Simulation summary

At the r²SCAN level, MnP-type WP (space group Pnma) shows a calculated density of 12.28 g/cm3, a signed distance to the hull of all other phases (positive above) of 32 meV atom⁻¹, an E_coh per atom of 6.07 eV atom⁻¹ and a D(EF) of 0.37 per eV per atom. Measurements on it find a density of 12.4 g/cm³.
At the r²SCAN level, strontium pyroantimonate (Sr2Sb2O7) (space group No. 74) shows a calculated density of 5.87 g/cm3, a signed distance to the hull of all other phases (positive above) of -52 meV atom⁻¹ and an E_coh per atom of 4.93 eV atom⁻¹.
According to r²SCAN, MoMn2B4 (space group No. 71) has a calculated density of 6.91 g/cm3, a signed distance to the hull of all other phases (positive above) of 12 meV atom⁻¹, an E_coh per atom of 5.69 eV atom⁻¹ and a D(EF) of 0.32 per eV per atom.
According to r2SCAN+rVV10, perovskite zinc metagermanate (space group No. 62) has a calculated density of 6.72 g/cm3, a signed distance to the hull of all other phases (positive above) of 88 meV atom⁻¹ and an E_coh per atom of 4.61 eV atom⁻¹.
According to r2SCAN+U, Ba8Y4CuW3O24 (space group No. 139) has a calculated density of 6.80 g/cm3 and a signed distance to the hull of all other phases (positive above) of 19 meV atom⁻¹.
At the r2SCAN+rVV10 level, MgCd2Se3 (space group No. 36) shows a calculated density of 4.88 g/cm3, a signed distance to the hull of all other phases (positive above) of 6 meV atom⁻¹ and an E_coh per atom of 3.06 eV atom⁻¹.
At the r²SCAN level, orthorhombic perovskite yttrium orthoscandate shows a calculated density of 4.93 g/cm3, a signed distance to the hull of all other phases (positive above) of 15 meV atom⁻¹ and an E_coh per atom of 7.19 eV atom⁻¹. When YScO3 (Pnma) is measured, the density is 4.931 g/cm³ (perovskite, from unit-cell volume).
At the r²SCAN level, Y3NiZn3Ge2 (space group No. 189) shows a calculated density of 6.51 g/cm3, a signed distance to the hull of all other phases (positive above) of -14 meV atom⁻¹, an E_coh per atom of 3.95 eV atom⁻¹ and a D(EF) of 0.36 per eV per atom.
At the r²SCAN level, Ca2SnGeN4 (space group Pmn21) shows a calculated density of 4.48 g/cm3, a signed distance to the hull of all other phases (positive above) of 96 meV atom⁻¹ and an E_coh per atom of 4.42 eV atom⁻¹.
At the r2SCAN+U level, CrGeO4 (space group No. 65) shows a calculated density of 5.51 g/cm3, a signed distance to the hull of all other phases (positive above) of 35 meV atom⁻¹ and a D(EF) of 0.08 per eV per atom.
According to r²SCAN, Ac6NpO12 (space group No. 148) has a calculated density of 8.58 g/cm3, a signed distance to the hull of all other phases (positive above) of -67 meV atom⁻¹ and an E_coh per atom of 6.75 eV atom⁻¹.
According to r2SCAN+rVV10, bismuth titanate niobate (Bi3TiNbO9) (space group No. 4) has a calculated density of 8.29 g/cm3, a signed distance to the hull of all other phases (positive above) of -8 meV atom⁻¹ and an E_coh per atom of 5.46 eV atom⁻¹.